DFT results

Formula; Case; Method; Remark; Result
amorphous SiO₂ slab terminated by 4.1 F per nm²; reaction RuO4 → RuO4 (which only trades O with the surface, and is left with no bond to it), lateral cell area: 1.45 nm²; HSE06-D3(BJ)//r2SCAN+rVV10; "r2SCAN+rVV10 missed its lab check on barriers; one patch of a glass that a learned potential made; the slab has a lower form"; "activation barrier from the adsorbed state 2.67 eV; ETS − E(separated reactants) 2.06 eV"
Cl/Si(001)-(2×1) with ε∥ = +1.5%; "reaction SiH4(g) + Cl* → H* + SiH3Cl(g) (exchange with a surface group; the two bonds swap partners) at a surface Si atom, 2.44 nm² slab cell"; rev-vdW-DF2//r2SCAN+rVV10; not checked against measurements; "activation energy from the adsorbed state 1.44 eV; saddle-point energy relative to the separated reactants 1.31 eV; reverse activation energy from the adsorbed products 1.29 eV; overall energy barrier including desorption (largest rise from any state to a later one) 1.44 eV"